Crystal	Symmetry	Method	Volumetric mass density [g/cc]	Decomposition energy ΔE_d (compound minus competing phases) [meV atom⁻¹]	Atomization energy per atom [eV atom⁻¹]
cubic Ta2Al2Zn3CaO12	Pn-3	r²SCAN	6.87	88	5.90